First-principles data

## Mg2HfB6 in No. 166
DFT (LDA) results
remark: doubtful: it includes the strain energy of another functional's geometry
excess enthalpy over a mechanical mixture of P6/mmm MgB2 and P6/mmm HfB2: 72.07 meV per atom